First-principles data

TASK predicts that an O vacancy with added N near the interface of amorphous HfO2 on amorphous SiO2 (2.7 Å into the amorphous HfO2 from interface 1) (remark: one site in one model; shallow levels aren't counted; the passivant doesn't stay bonded at the defect; the defect moves or rebonds away from this site; includes a wider rearrangement of the stack; a more oxidized form may be more stable) has an equilibrium charge state for E$_{F}$ = E$_{VBM}$ of a-HfO$_{2}$ of 5 e and a q at E$_{F}$ = E$_{CBM}$ of amorphous HfO$_{2}$ of -1 e.
DD-RSH-CAM gives interstitial Pd in trigonal Te (P3121) a shortest Pd–Te separation, defect charge 0 of 2.68 Å.
HISS predicts that a pair made of an oxygen interstitial and an oxygen interstitial in InGaZnO$_{4}$ (No. 10) (with its cations ordered, net spin 0 μB at charge 0 and 1 μB at charge -1, in a metastable form at charge 0) (remark: a lower electronic state was found; it has rearranged away from the named sites; one charge is never the lowest (negative U); the pair isn't bound at some charges; one vibration describes it poorly; from an extrapolated curve; such values missed their lab check) has a dimensionless Huang–Rhys coupling constant S for the defect relaxing in charge state -1 from its charge 0 geometry of 130.
HSE06 on r2SCAN geometries gives Sn-doped GaP (F-43m, 6.25% of Ga sites substituted, 1.5×10²¹ cm⁻³) (periodic array of neutral dopants, at the undoped r2SCAN lattice, no spin-orbit coupling) (remark: not checked against measurements; the sampled k-points may miss some valleys) a height of the Fermi level above the conduction band bottom in the undoped crystal with the same free-electron density and a uniform neutralising background of 0.354 eV.
DD-PBE0 on HSE06 geometries predicts that O on As's site next to Sn on Ga's site in zinc-blende GaAs (F-43m) (charge +1, spin 1/2, about C3v symmetry, nucleus: O with 3 Ga at 2.02 to 2.03 Å, part of the defect, 2.97 Å from the atom with the most spin) (remark: this charge is never the stable one) has an isotropic hyperfine parameter a for ¹⁷O of -79.3 MHz, a ¹⁷O dipolar hyperfine coupling T (A∥ = a$_{iso}$ + 2T) of -10.2 MHz, a ¹⁷O NQCC of 6.18 MHz and a Voronoi spin population of the atom of 0.097 electrons.
r2SCAN gives the O atom (of those within 4 Å) whose 1s level changes most at interstitial H (charge -1) in non-crystalline In–Ga–Zn oxide with [In]:[Ga]:[Zn] = 2:1:2 (remark: such values missed their lab check; a learned potential made the glass; some sites aren't minima in HSE06; some sites include a lasting rearrangement of the glass; most sites probably have a lower form) an absolute value of C_Q(¹⁷O), averaged over 28 sites of 3.88 MHz, a smallest absolute ¹⁷O quadrupole coupling constant C_Q among 28 sites of 1.98 MHz, a 28-site maximum of the magnitude of C_Q = eQV_zz/h for O-17 of 5.91 MHz, a standard deviation (1σ) of the magnitude of the ¹⁷O quadrupolar coupling constant C_Q over 28 sites of 1.07 MHz, a mean absolute ¹⁷O NQCC (C_Q) for the 3 sites with a first coordination shell of 2 In and 2 Zn of 3.27 MHz and a ¹⁷O NQCC magnitude abs(C_Q), averaged over the 4 sites where it is bonded to 3 In of 4.40 MHz.
HSE06 gives an As dangling bond backed by one each of As, Ga and In, with an OH group added, near the interface of Al$_{2}$O$_{3}$ on As-terminated In$_{0.5}$Ga$_{0.5}$As(001) (1.3 Å into the In0.5Ga0.5As from interface 2, the lower As-terminated (001) face of In0.5Ga0.5As against Al2O3) (remark: one site in one model; a metastable level; a lower structure may be missing; the passivant also bonds to other atoms; the passivant doesn't stay bonded at the defect; the defect moves or rebonds away from this site; its depth differs with its charge; this method missed its lab check) a 0/-1 CTL relative to the In$_{0.5}$Ga$_{0.5}$As VBM of 0.47 eV.
DD-PBE0 on HSE06 geometries predicts that a pair made of a carbon-on-silicon antisite and a carbon-on-silicon antisite in 4H-SiC (4H polytype, charge +1, spin 1/2, on the quasi-cubic site of Si and the quasi-cubic site of Si, about C1 symmetry, nucleus: C with 1 C at 1.56 Å and 2 Si at 1.90 to 1.91 Å, with the most spin) has an isotropic ¹³C hyperfine coupling constant of 86.6 MHz, a dipolar part of the ¹³C hyperfine interaction, (A∥ − A$_{iso}$)/2 of 61.0 MHz and a Voronoi spin population of the atom of 0.664 electrons.
PBEsol ΔSCF on r2SCAN+rVV10 geometries predicts that an N atom (in H3N2; bonded to H and N, and to Ti of the surface) of the adsorbed product of the step N2H4 → NHNH2* + H* (N2H4 dissociates at a bond to H) on bare TiN(100) (coverage 0.86 per nm²) (remark: its lab check passed, but had no case like this; the program warned about the relaxation's electronic state; the product may have lower forms) has a N 1s core-level binding energy relative to E$_{F}$ (calibrated against one experimental peak) of 398.26 eV and a nitrogen 1s core-electron binding energy shift (ΔCEBE) from the same level in the substrate of 0.82 eV.
ωB97M-V/SMD//B3LYP-D4 predicts that the aqueous cleavage of the Si-Si bond of Si(SiH3)2(OH)-SiH3 (a cluster model of silicon) by water (6 further explicit waters, in pure water, associative path) (remark: this method missed its lab check) has a ΔE(TS2, H transfer) relative to separated reactants of 38.2 kJ/mol.
BEEF-vdW on rev-vdW-DF2 geometries predicts that an ordered monolayer of the alkyne C12H5F17 (R-C≡CH → RCC* + ½ H2, R = 1H,1H,2H,2H-perfluorodecyl) on Cu(100) (clean surface) (2.25 molecules per nm², 1 per cell) (remark: this kind of calculation missed its lab check; such changes were mostly too negative) has a Φ$_{coated}$ − Φ$_{uncoated}$ of -0.19 eV.
r2SCAN+rVV10 predicts that a free-standing (010) film of 6 cation layers cut from polar orthorhombic (Pca21) Hf0.5Zr0.5O2 (polar axis c, Hf and Zr in alternate planes, with 3 H2O taken up on each face per 27 Å² cell) (remark: not checked against measurements; some molecules are loosely bound and turn easily; sensitive to the arrangement of H) has a cation sublattice layer spacing L1–L2 (L1 at the face with the higher vacuum level E$_{vac}$) of 2.303 Å, a cation sublattice layer spacing L2–L3 (L1 at the face with the higher vacuum level E$_{vac}$) of 2.695 Å, a cation sublattice layer spacing L3–L4 (L1 at the face with the higher vacuum level E$_{vac}$) of 2.334 Å, a cation sublattice layer spacing L4–L5 (L1 at the face with the higher vacuum level E$_{vac}$) of 2.695 Å and a cation sublattice layer spacing L5–L6 (L1 at the face with the higher vacuum level E$_{vac}$) of 2.305 Å.
PBEsol gives Ca-substituted wurtzite ZnS (41.7% cation-site substitution) (stress-free, one quasi-random Zn28Ca20S48 cell) (remark: not checked against measurements) a static dielectric constant perpendicular to c at fixed strain of 9.81, an ε$_{33}$^S (static) of 12.07, a high-frequency dielectric constant perpendicular to the c axis of 5.19 and an optical dielectric constant along the c-axis of 5.39.
HSE06 gives Cr on W's site in free-standing monolayer 2H-WTe2 (remark: may be a broken-symmetry spin state; such sites, shapes and spins missed their lab check) a net spin magnetic moment (q = +1) of 1 μB, a net spin magnetic moment (q = 0) of 0.0 μB, a net spin magnetic moment (q = -1) of 1 μB and a net spin magnetic moment (q = -2) of 2 μB.
r2SCAN with semicore states gives an O atom (bonded to 3 Ga at 1.84 to 2.10 Å) in amorphous Ga-Zn oxide (Ga:Zn = 2:1) (defect-free, quenched sample 8) (remark: such values missed their lab check; a learned potential made the glass) a ¹⁷O quadrupole coupling constant (C_Q) of 4.87 MHz.
r2SCAN gives an In atom (bonded to 5 O; 3.27 Å from the defect) at an O vacancy (charge +2; the missing O was bonded to 1 In, 1 Ga and 1 Zn; nearest metals Zn at 1.8 Å, Ga at 2.0 Å, In at 2.6 Å, In at 3.3 Å and In at 3.4 Å) in non-crystalline In–Ga–Zn oxide with [In]:[Ga]:[Zn] = 3:1:2 (remark: not checked against measurements; a learned potential made the glass; the structure isn't a minimum in HSE06; without the cell's charged background, about 0.2 eV higher per unit of positive charge; with the core hole its sign may differ) an initial-state ΔBE(In 1s) vs. the In mean in the defect-free film of 0.20 eV and an initial-state contribution to the In 1s binding energy shift, referenced to the same atom with no defect present of -0.05 eV.